DFT (r2SCAN) run on Co13InLa6 in I4/mcm, #140 finished: theoretical density = 7.46 g/cm3, energy above the lowest-energy combination of other phases = 18 meV/atom, cohesive energy per atom = 4.46 eV atom⁻¹, DOS at the Fermi level = 0.68 per eV per atom
DFT (r2SCAN) run on BKO8S2 in P1, #1 finished: mean atomic volume = 13.2 A^3/atom
r²SCAN+rVV10 run on RhTeCl in C2/m finished: formation energy per atom = -0.71 eV atom⁻¹
HSEsol run on BaBeSi2Te6 in P1, #1 finished: calculated electronic band gap = 1.89 eV